{"formula": "wz-AlN with V_N at the 180° DW on (11-20)", "case": "one defect of charge +1 per 107 Å² of armchair inversion boundary", "xc": "r2SCAN+rVV10", "remark": "not checked against measurements; uncorrected for its images' field, which can attract the wall", "defect-to-DW binding energy (positive means attraction) [eV]": 0.225, "unsigned energy difference of the defect between the two domains [eV]": 0.000}
{"formula": "gas-phase reaction WF6 + SiF(OH)(OSiH3)2 → W(OSiF(OSiH3)2)F5 + HF", "case": "second reactant: a molecular model of a silanol beside a fluoride; surface modeled: silica", "xc": "PBE0-D3(BJ)//ωB97X-D3(BJ)", "remark": "not checked against measurements", "H(products) − H(reactants) at 298 K [kJ/mol]": -9.0}
{"formula": "ALD surface step MoO2Br2* + H* → MoO2Br* + HBr* on Mo(110) with 10.7 nm⁻² of preadsorbed H", "case": "slab cell with a surface area of 1.12 nm²", "xc": "harmonic transition-state theory on RPBE//rev-vdW-DF2", "remark": "it may split as it lands; only an estimate, as no saddle converged; may be too fast, as any rise to the separated fragments isn't counted", "common logarithm of the rate constant of the forward reaction in s⁻¹ per site, at 200 °C and unit coverages": -10.7, "common logarithm of the rate constant of the forward reaction in s⁻¹ per site, at 300 °C and unit coverages": -6.1, "common logarithm of the rate constant of the forward reaction in s⁻¹ per site, at 400 °C and unit coverages": -2.9}
{"formula": "gaseous CoF(CO)2", "case": "name: dicarbonylfluorocobalt", "xc": "ωB97M-V//ωB97X-D3(BJ)", "remark": "not checked against measurements", "VIE [eV]": 9.03, "adiabatic ionisation energy [eV]": 8.29}
{"formula": "fcc scandium dihydride", "case": "r2SCAN lattice parameters and atomic positions", "xc": "HSE06 + Boltzmann transport with a constant mean free path", "remark": "not checked against measurements", "relative resistivity change in a transverse magnetic field (orbital effect, averaged over three axes, B times mean free path of 100 T nm) [%]": 0.048, "relative resistivity change in a transverse magnetic field (orbital effect, averaged over three axes, B times mean free path of 1000 T nm) [%]": 4.2, "longitudinal orbital MR ratio [ρ(B) − ρ(0)]/ρ(0) at Bℓ = 100 T nm, three-axis mean [%]": 0.055, "longitudinal orbital MR ratio [ρ(B) − ρ(0)]/ρ(0) at Bℓ = 1000 T nm, three-axis mean [%]": 4.7}
{"formula": "gas-phase ion-pair formation e⁻ + AlMe(OiPr) → AlMe⁺ + OiPr⁻ + e⁻", "xc": "PBE0-D3(BJ)//ωB97X-D3(BJ)", "remark": "not checked against measurements", "0 K thermochemical threshold energy [eV]": 9.41}
{"formula": "freestanding (101)-oriented Hf0.5Zr0.5O2 thin film 12 cation layers thick, cut from the ferroelectric orthorhombic Pca2_1 phase", "case": "polar c axis, layer-by-layer Hf/Zr ordering, coverage of 3 H2O on each face with 1 H⁺ relocated from the positive to the negative face, both per 37 Å²", "xc": "r2SCAN+rVV10", "remark": "not checked against measurements", "average Bader charge per cation in cation layer 7 from the P+ surface [e]": 2.67, "average Bader charge per cation in cation layer 8 from the P+ surface [e]": 2.67, "average Bader charge per cation in cation layer 9 from the P+ surface [e]": 2.67, "average Bader charge per cation in cation layer 10 from the P+ surface [e]": 2.67, "average Bader charge per cation in cation layer 11 from the P+ surface [e]": 2.68, "average Bader charge per cation in cation layer 12 from the P+ surface [e]": 2.66}
{"formula": "gaseous GeCl3(SMe)", "case": "name: trichloro(methanethiolato)germane", "xc": "ωB97X-D3(BJ)", "max. bond angle Cl-Ge-S [deg]": 112}
{"formula": "Sc impurity replacing Hf at the 180° DW on (100) in the polar o-phase (Pca2_1) of Hf0.5Zr0.5O2", "case": "with the tetragonal pattern reversed and the polar layers in register, cations ordered in planes that alternate along c, charge -1, defect at (0, 0, 0) of the non-polar parent's cell, one defect per 51 Å² of wall", "xc": "PBEsol on r2SCAN+rVV10 geometries", "remark": "not checked against measurements; uncorrected for its images' field, which can attract the wall", "defect-to-DW binding energy (positive means attraction) [eV]": 0.066, "unsigned energy difference of the defect between the two domains [eV]": 0.005}
{"formula": "Mo-substitutional Rh in freestanding ML 2H-MoS2", "xc": "rev-vdW-DF2", "q at E_F = E_VBM + E_g/2 [e]": 0.00}
{"formula": "bixbyite indium oxide", "sg": "Ia-3, no. 206", "case": "pair made of a native oxygen interstitial and a tungsten substitutional on indium, net charge +1, at the In lattice position having 6 O atoms 2.13 to 2.23 Å away", "xc": "r²SCAN", "net Bader charge of one oxygen atom located 3.2 Å from the centre of the defect [e]": -1.25, "average net Bader charge of 2 indium atoms at a distance of 3.2 Å from the defect centre [e]": 1.94, "net Bader charge of one oxygen atom located 3.3 Å from the centre of the defect [e]": -1.27, "average net Bader charge of 3 oxygen atoms at a distance of 3.4 Å from the defect centre [e]": -1.27, "net Bader charge of one oxygen atom located 3.6 Å from the centre of the defect [e]": -1.28, "net Bader charge of one indium atom located 3.8 Å from the centre of the defect [e]": 1.93}
{"formula": "the gas-phase insertion NbCl5 + SiH2 → Nb(SiH2Cl)Cl4", "xc": "ωB97X-D3(BJ)", "Nb–Cl bond distance (reacting bond, first reactant) [Å]": 2.30, "BO_Mayer(Nb–Cl) of the reacting bond in reactant 1": 1.13, "q(Nb) (Hirshfeld, reactant 1) [e]": 0.74}
{"formula": "reactant complex of the gas-phase reaction HfCp2Cl2 + SiH3NHSiH3 → Hf(N(SiH3)2)CpCl2 + CpH", "case": "singlet; second reactant: a molecular model of an imide bridge; surface modeled: silicon nitride", "xc": "ωB97X-D3(BJ)", "entropy with respect to the infinitely separated reactants (298 K, 1 bar) [J/(mol K)]": -175.9, "net Hirshfeld charge on the first reactant moiety [e]": 0.12}
{"formula": "Pca2₁ ZrO2 with 12.5% Ti on the cation sites", "case": "(001) film, equibiaxial strain +2%, one SQS realization, cell contents Zr28Ti4O64", "xc": "GGA-PBEsol", "remark": "not checked against measurements", "mean static dielectric constant at fixed strain": 42.7, "film k value (static, out-of-plane, fixed strain)": 51.8, "average ion-clamped dielectric constant ε_∞": 5.69, "static k value along the long a-axis at fixed strain": 26.1, "constant-strain static dielectric constant, b-axis component": 50.3, "static dielectric constant along the polar c axis at fixed strain": 51.8}
{"formula": "organosilicate glass (SiCOH) with CH3/Si = 1 (Si22C22O33H66 model)", "case": "reaction Si-O + HCl → Si-Cl + H-O of one molecule with one Si-O bond, at one 1.64 Å bond picked for a low transition state, with the attacked Si bonded to O at 1.62, O at 1.64, O at 1.65 and C at 1.84 Å, and the leaving O to 2 Si at an angle of 127° to the bond", "xc": "r2SCAN+rVV10", "remark": "the glass is a bond-switching model; rough, as the saddle's unstable mode wasn't resolved", "zero-point correction to E_TS, with the free gas and the empty glass as reference [eV]": 0.11}
{"formula": "amorphous SiO2 with 4.1 Si-CH3 groups/nm²", "case": "C atom (in a molecule with no bond to the surface; bonded to 4 C) of intact adsorbed dicobalt hexacarbonyl tert-butylacetylene, θ = 0.69 nm⁻²", "xc": "PBEsol ΔSCF on r2SCAN+rVV10 geometries", "remark": "not checked against measurements; one small patch, and a learned potential made the glass", "core-level C 1s binding-energy shift (relative to C bonded to 4 C in gaseous CCTBA) [eV]": -1.00}
{"formula": "SiF2N(CH3)2* ⟶ SiFN(CH3)2* + F* at the Si-terminated (011) facet of IrSi (lattice constants b < a < c)", "xc": "rev-vdW-DF2", "remark": "not checked against measurements", "ΔE_r (each adsorbed species calculated separately) [eV]": -0.23}
{"formula": "lead-doped Hf0.5Zr0.5O2 in the polar Pca2_1 phase, Pb on 3.12% of cation sites with compensating V_O on 1.56% of O sites", "case": "fully relaxed Zr16Hf15PbO63 supercell, one special quasi-random structure", "xc": "r2SCAN+rVV10", "remark": "not checked against measurements", "arithmetic mean of the Voigt and Reuss bulk moduli [GPa]": 205, "shear modulus G (VRH) [GPa]": 108}
{"formula": "cubic diamond (carbon)", "case": "iron at an interstitial site, q = +1, 1 unpaired spin, defect density 1e20 cm⁻³, without phonon-carrier scattering", "xc": "r2SCAN + T-matrix and Boltzmann transport", "remark": "this method missed its lab check on dopants that give free carriers; leaves out scattering by the defect's spin or reorientation", "average phonon-defect scattering rate at 4 THz [ns⁻¹]": 3.5, "average phonon-defect scattering rate at 6 THz [ns⁻¹]": 41, "average phonon-defect scattering rate at 8 THz [ns⁻¹]": 510, "average phonon-defect scattering rate at 12 THz [ns⁻¹]": 190, "average phonon-defect scattering rate at 16 THz [ns⁻¹]": 220, "average phonon-defect scattering rate at 24 THz [ns⁻¹]": 210}
{"formula": "amorphous InGaZnO4", "case": "Zn atom (bonded to 4 O; 2.41 Å from the defect) at an O vacancy holding two H (charge 0; as two H on metals; the missing O was bonded to 1 In, 1 Ga and 1 Zn; nearest metals Ga at 1.9 Å, Zn at 2.3 Å, In at 2.5 Å, Ga at 2.8 Å and Ga at 3.1 Å)", "xc": "LAK on r2SCAN geometries", "remark": "such values missed their lab check; a learned potential made the glass; includes a lasting rearrangement of the glass", "⁶⁷Zn NQCC (C_Q) [MHz]": -23.5}
{"formula": "addition channel of the gas-phase MoOCl3 + H2 reaction leading to MoH(OH)Cl3", "xc": "r2SCAN-D4//ωB97X-D3(BJ)", "remark": "not checked against measurements", "ΔH‡(298 K) relative to separated reactants on the doublet surface [kJ/mol]": 151.6}
{"formula": "amorphous multicomponent oxide with In, Ga and Zn cations in a mole ratio of 3:1:1", "case": "In atom (bonded to 6 O; 3.35 Å from the defect) at interstitial H (charge +1; as a hydroxyl; nearest metals Zn at 2.4 Å, In at 2.6 Å, Ga at 2.7 Å, In at 3.1 Å and In at 3.1 Å)", "xc": "r²SCAN", "remark": "such values missed their lab check, which had only other elements; a learned potential made the glass", "C_Q(¹¹⁵In) [MHz]": 178, "EFG asymmetry parameter η": 0.36}
{"formula": "pair of neutral Te and Bi atoms in vacuum", "case": "lowest-energy state found, classical scattering from the repulsive branch, as a function of c.m. collision energy", "xc": "scalar-relativistic MP2", "remark": "not checked against measurements", "momentum-transfer cross section at 100 eV [Å²]": 6.23, "momentum-transfer cross section at 300 eV [Å²]": 4.08}
{"formula": "In-Ga-O in the amorphous phase (In:Ga at. ratio 2:1)", "case": "O atom (bonded to 2 In and 2 Ga; 3.59 Å from the defect) at an O vacancy (charge +2; the missing O was bonded to 3 In and 1 Ga; nearest metals In at 2.1 Å, Ga at 2.1 Å, In at 2.4 Å, In at 2.7 Å and Ga at 3.1 Å)", "xc": "r²SCAN", "remark": "such values missed their lab check; a learned potential made the glass", "NQCC C_Q for ¹⁷O [MHz]": -2.82, "EFG asymmetry parameter η": 0.70}